DFT results

compound & space group & system & method & remark & result & measured \\
\hline
ZrNiSi$_2$ & Pmn2$_1$ & (001) biaxial strain, ε = -1.6% & DFT (LDA) & - & volume 13.5 Å³ per atom & - \\
PtNiAlAs & Pmn21 & +0.75% biaxial strain in the (001) plane & DFT-PBE & - & volume 15.3 Å³ per atom & - \\
TaWS$_4$ & P$\bar{6}$m2 & uniaxial [11$\bar{2}$0] strain of -0.8% & PBE+D3(BJ) & - & volume 18.0 Å³ per atom & - \\
GeHfO3 & Amm2 & - & DFT-r2SCAN & - & volume 13.7 Å³ per atom & - \\
B2 WMo & - & relaxed from P4/mmm & revPBE & - & density of states within about 0.2 eV of the Fermi level 0.529 states/eV per atom; shear modulus (Hill average) 135.3 GPa; Young's modulus (Hill average) 350.5 GPa; elastic constant C11 495.7 GPa; elastic constant C12 179.2 GPa; elastic constant C44 121.9 GPa & - \\
caesium auride (CsAu) & Pm$\bar{3}$m & - & DFT-r2SCAN & - & calculated band gap 1.20 eV & optical gap = 2.6 eV (CsCl type, 298 K) \\
ZrTiSi$_4$ & F222 & - & DFT-PBEsol & - & volume 15.1 Å³ per atom & - \\
gallium monoselenide (GaSe) & - & 2D form, biaxially strained in plane by +2.25% & vdW-DF2 & - & ionization energy 5.93 eV & - \\
HfZr$_2$SiO$_8$ & Amm2 & - & DFT-r2SCAN & doubtful & hole mass (harmonic mean over directions) 2.193 m_e & - \\
Ca2CuNiO6 & P4/mmm & - & DFT-PBEsol & - & formation energy -1.49 eV per atom & - \\
LuGa3O6 & Cm & -1.2% biaxial strain in the (010) plane & DFT-PBE & doubtful & hole mass (harmonic mean over directions) 0.991 m_e & - \\
CdMnZnS$_3$ & Imm2 & (001) biaxial strain, ε = +1.5% & DFT-PBEsol & doubtful & hole mass (harmonic mean over directions) 2.328 m_e & - \\